| Crystal | Space group | Method | Mean distance from Ga to its 8 nearest neighbours [Å] |
|---|---|---|---|
| GaAl3Ni2Co2Ir4Hf4 | Fmm2, no. 42 | PBEsol | 2.689 |
| Ga2Al4Zn2Fe | Amm2, no. 38 | r2SCAN | 2.731 |
| Zr6AlGaN2 | Amm2 | r2SCAN | 2.881 |